DFT results

| compound | case | functional | remark | segregation energy from its most stable site in bulk Rh (negative if bound) [eV] |
|---|---|---|---|---|
| interstitial O at the asymmetric 35.4° grain boundary (1 -4 1)/(-11 -4 5) (Σ27) in fcc Rh | site ranked 18 of 146 from the most stable by a learned potential, 1.09 solute atoms per nm² | RPBE | not checked against measurements | -1.37 |